Simulation summary

r2SCAN on r2SCAN+rVV10 geometries gives the reaction Si-H + H2O → Si-OH + H2 of one molecule with one Si-H bond in hydrogenated amorphous Si network (H12Si108) in which 10% of the atoms are H (mean of representative bonds, n = 3) (remark: the same calculation in r2SCAN+rVV10 missed its lab check on reaction energies; a learned potential made the glass; some cells of the glass have a lower form) an energy of reaction (referenced to the free gas and pristine glass, with the byproduct desorbed to the gas phase, negative when favorable) of -0.50 eV. LAK on r2SCAN geometries predicts that an In atom (bonded to 5 O; to 6 O without the defect; 3.93 Å from the defect) at interstitial H (charge +1; as a hydroxyl; nearest metals Zn at 2.3 Å, In at 2.6 Å, Ga at 2.7 Å, In at 2.7 Å and In at 2.9 Å) in amorphous 4:1:1 indium-gallium-zinc oxide (remark: such values missed their lab check, which had only other elements; a learned potential made the glass; includes a lasting rearrangement of the glass; the sign means little, as η is near 1) has a C_Q(¹¹⁵In) of 71 MHz.